{"compound": "Au1 O6 Pt3", "space_group": "Cmmm", "method": "DFT-r2SCAN", "free-carrier plasma energy without interband screening [eV]": 2.13, "lowest unscreened intraband plasma energy over electric-field directions [eV]": 1.43, "energy of the lowest plasmon mode [eV]": 0.76, "transparency window width above the plasmon energy [eV]": 0.00, "opaque-surface solar absorptance α_sol [%]": 64, "T_vis of a 10 nm film [%]": 42}
{"compound": "Al3 Cu1 La3", "space_group": "C2/m", "method": "DFT-r2SCAN", "free-carrier plasma energy without interband screening [eV]": 2.49, "lowest unscreened intraband plasma energy over electric-field directions [eV]": 2.11, "energy of the lowest plasmon mode [eV]": 12.14, "localized surface plasmon resonance quality factor −ε1/ε2 at 633 nm": 0.11, "opaque-surface solar absorptance α_sol [%]": 39, "T_vis of a 10 nm film [%]": 20}
{"compound": "Ba1 In1 Mg1", "space_group": "P4/nmm", "method": "DFT-r2SCAN", "free-carrier plasma energy without interband screening [eV]": 3.24, "lowest unscreened intraband plasma energy over electric-field directions [eV]": 0.97, "energy of the lowest plasmon mode [eV]": 9.60, "opaque-surface solar absorptance α_sol [%]": 47, "T_vis of a 10 nm film [%]": 31, "hyperbolic bandwidth [eV]": 0.23}
{"compound": "Ga2 Lu3 Mn3 Si1", "space_group": "P-62m", "method": "DFT-r2SCAN", "free-carrier plasma energy without interband screening [eV]": 1.97, "energy of the lowest plasmon mode [eV]": 15.34, "localized surface plasmon resonance quality factor −ε1/ε2 at 633 nm": 0.04, "opaque-surface solar absorptance α_sol [%]": 46, "T_vis of a 10 nm film [%]": 26, "average interband contribution to Im(ε) in the 800–2500 nm range": 30}
{"compound": "Ni2BiS", "space_group": "I-42d", "method": "DFT-r2SCAN", "free-carrier plasma energy without interband screening [eV]": 2.92, "lowest unscreened intraband plasma energy over electric-field directions [eV]": 2.76, "energy of the lowest plasmon mode [eV]": 18.51, "localized surface plasmon resonance quality factor −ε1/ε2 at 633 nm": 0.17, "opaque-surface solar absorptance α_sol [%]": 41, "T_vis of a 10 nm film [%]": 24}
{"compound": "Pd1 Zn3", "space_group": "I4/mmm", "method": "DFT-r2SCAN", "free-carrier plasma energy without interband screening [eV]": 7.90, "lowest unscreened intraband plasma energy over electric-field directions [eV]": 7.29, "energy of the lowest plasmon mode [eV]": 13.60, "localized surface plasmon resonance quality factor −ε1/ε2 at 633 nm": 0.66, "opaque-surface solar absorptance α_sol [%]": 24, "T_vis of a 10 nm film [%]": 33}
{"compound": "Co2 Fe1 N1 Sn1", "space_group": "P4/mmm", "method": "DFT-r2SCAN", "free-carrier plasma energy without interband screening [eV]": 2.59, "lowest unscreened intraband plasma energy over electric-field directions [eV]": 2.31, "energy of the lowest plasmon mode [eV]": 16.36, "opaque-surface solar absorptance α_sol [%]": 48, "T_vis of a 10 nm film [%]": 17, "hyperbolic bandwidth [eV]": 0.00}
{"compound": "C4 N1 Zr5", "space_group": "Immm", "method": "DFT-r2SCAN", "free-carrier plasma energy without interband screening [eV]": 4.26, "lowest unscreened intraband plasma energy over electric-field directions [eV]": 3.71, "energy of the lowest plasmon mode [eV]": 16.00, "opaque-surface solar absorptance α_sol [%]": 57, "T_vis of a 10 nm film [%]": 37, "hyperbolic bandwidth [eV]": 0.00}
{"compound": "As1 Ni2 P1 Sr1", "space_group": "I4mm", "method": "DFT-r2SCAN", "free-carrier plasma energy without interband screening [eV]": 4.66, "lowest unscreened intraband plasma energy over electric-field directions [eV]": 3.02, "energy of the lowest plasmon mode [eV]": 15.99, "localized surface plasmon resonance quality factor −ε1/ε2 at 633 nm": 0.25, "opaque-surface solar absorptance α_sol [%]": 42, "T_vis of a 10 nm film [%]": 51}
{"compound": "Ge2 Hf2 Rh1", "space_group": "P4/mbm", "method": "DFT-r2SCAN", "free-carrier plasma energy without interband screening [eV]": 2.18, "lowest unscreened intraband plasma energy over electric-field directions [eV]": 1.41, "energy of the lowest plasmon mode [eV]": 16.73, "opaque-surface solar absorptance α_sol [%]": 49, "T_vis of a 10 nm film [%]": 23, "hyperbolic bandwidth [eV]": 0.05}
{"compound": "Ge1 La4 Zn3", "space_group": "P4/mmm", "method": "DFT-r2SCAN", "free-carrier plasma energy without interband screening [eV]": 2.67, "lowest unscreened intraband plasma energy over electric-field directions [eV]": 2.41, "energy of the lowest plasmon mode [eV]": 12.00, "localized surface plasmon resonance quality factor −ε1/ε2 at 633 nm": 0.14, "opaque-surface solar absorptance α_sol [%]": 40, "T_vis of a 10 nm film [%]": 22}
{"compound": "Ba2Ir3InSn4", "space_group": "P-4m2", "method": "DFT-r2SCAN", "free-carrier plasma energy without interband screening [eV]": 3.77, "lowest unscreened intraband plasma energy over electric-field directions [eV]": 2.43, "energy of the lowest plasmon mode [eV]": 11.77, "localized surface plasmon resonance quality factor −ε1/ε2 at 633 nm": 0.43, "opaque-surface solar absorptance α_sol [%]": 42, "T_vis of a 10 nm film [%]": 38}
{"compound": "Mg3Ag12Zn", "space_group": "P4/mmm", "method": "DFT-r2SCAN", "free-carrier plasma energy without interband screening [eV]": 8.19, "lowest unscreened intraband plasma energy over electric-field directions [eV]": 7.95, "energy of the lowest plasmon mode [eV]": 7.29, "localized surface plasmon resonance quality factor −ε1/ε2 at 633 nm": 9.7, "opaque-surface solar absorptance α_sol [%]": 12, "T_vis of a 10 nm film [%]": 61}
{"compound": "Al11 Mg3", "space_group": "Immm", "method": "DFT-r2SCAN", "free-carrier plasma energy without interband screening [eV]": 7.14, "lowest unscreened intraband plasma energy over electric-field directions [eV]": 6.29, "energy of the lowest plasmon mode [eV]": 14.53, "localized surface plasmon resonance quality factor −ε1/ε2 at 633 nm": 1.2, "opaque-surface solar absorptance α_sol [%]": 16, "T_vis of a 10 nm film [%]": 9}
{"compound": "MgZrPtAu", "space_group": "F-43m", "method": "DFT-r2SCAN", "free-carrier plasma energy without interband screening [eV]": 5.84, "energy of the lowest plasmon mode [eV]": 12.43, "localized surface plasmon resonance quality factor −ε1/ε2 at 633 nm": 0.39, "opaque-surface solar absorptance α_sol [%]": 38, "T_vis of a 10 nm film [%]": 42, "average interband contribution to Im(ε) in the 800–2500 nm range": 28}
{"compound": "W2RhPt5", "space_group": "Amm2", "method": "DFT-r2SCAN", "free-carrier plasma energy without interband screening [eV]": 3.83, "lowest unscreened intraband plasma energy over electric-field directions [eV]": 2.46, "opaque-surface solar absorptance α_sol [%]": 37, "T_vis of a 10 nm film [%]": 12, "hyperbolic bandwidth [eV]": 0.00, "average interband contribution to Im(ε) in the 800–2500 nm range": 51}
{"compound": "Al1 Mo1 Si1", "space_group": "Fdd2", "method": "DFT-r2SCAN", "free-carrier plasma energy without interband screening [eV]": 3.37, "lowest unscreened intraband plasma energy over electric-field directions [eV]": 2.95, "energy of the lowest plasmon mode [eV]": 20.31, "opaque-surface solar absorptance α_sol [%]": 55, "T_vis of a 10 nm film [%]": 24, "hyperbolic bandwidth [eV]": 0.00}
{"compound": "Ga1 Ir1 Sc1", "space_group": "Pnma", "method": "DFT-r2SCAN", "free-carrier plasma energy without interband screening [eV]": 3.93, "lowest unscreened intraband plasma energy over electric-field directions [eV]": 2.53, "energy of the lowest plasmon mode [eV]": 15.72, "opaque-surface solar absorptance α_sol [%]": 41, "T_vis of a 10 nm film [%]": 25, "hyperbolic bandwidth [eV]": 0.00}
{"compound": "Ir4 Sc3 Si4", "space_group": "Immm", "method": "DFT-r2SCAN", "free-carrier plasma energy without interband screening [eV]": 3.05, "lowest unscreened intraband plasma energy over electric-field directions [eV]": 2.38, "energy of the lowest plasmon mode [eV]": 20.08, "opaque-surface solar absorptance α_sol [%]": 49, "T_vis of a 10 nm film [%]": 28, "hyperbolic bandwidth [eV]": 0.00}
{"compound": "Ir3 Mg1 Ti2", "space_group": "P4/mmm", "method": "DFT-r2SCAN", "free-carrier plasma energy without interband screening [eV]": 4.79, "lowest unscreened intraband plasma energy over electric-field directions [eV]": 3.66, "energy of the lowest plasmon mode [eV]": 14.16, "opaque-surface solar absorptance α_sol [%]": 43, "T_vis of a 10 nm film [%]": 18, "hyperbolic bandwidth [eV]": 0.00}
{"compound": "Al1 Li1 Pd1 Sc1", "space_group": "F-43m", "method": "DFT-r2SCAN", "free-carrier plasma energy without interband screening [eV]": 3.97, "energy of the lowest plasmon mode [eV]": 1.12, "transparency window width above the plasmon energy [eV]": 0.00, "opaque-surface solar absorptance α_sol [%]": 53, "T_vis of a 10 nm film [%]": 30, "average interband contribution to Im(ε) in the 800–2500 nm range": 4.4}
{"compound": "Ge4 Lu1 Zr1", "space_group": "Amm2", "method": "DFT-r2SCAN", "free-carrier plasma energy without interband screening [eV]": 4.22, "lowest unscreened intraband plasma energy over electric-field directions [eV]": 2.53, "energy of the lowest plasmon mode [eV]": 17.18, "localized surface plasmon resonance quality factor −ε1/ε2 at 633 nm": 0.05, "opaque-surface solar absorptance α_sol [%]": 41, "T_vis of a 10 nm film [%]": 22}
{"compound": "Al4 Cu15 Si1", "space_group": "P4/mmm", "method": "DFT-r2SCAN", "free-carrier plasma energy without interband screening [eV]": 7.67, "lowest unscreened intraband plasma energy over electric-field directions [eV]": 7.10, "energy of the lowest plasmon mode [eV]": 17.98, "localized surface plasmon resonance quality factor −ε1/ε2 at 633 nm": 1.7, "opaque-surface solar absorptance α_sol [%]": 23, "T_vis of a 10 nm film [%]": 46}
{"compound": "Ga5 La1 Rh2", "space_group": "Immm", "method": "DFT-r2SCAN", "free-carrier plasma energy without interband screening [eV]": 4.80, "lowest unscreened intraband plasma energy over electric-field directions [eV]": 3.95, "energy of the lowest plasmon mode [eV]": 13.87, "localized surface plasmon resonance quality factor −ε1/ε2 at 633 nm": 0.17, "opaque-surface solar absorptance α_sol [%]": 40, "T_vis of a 10 nm film [%]": 27}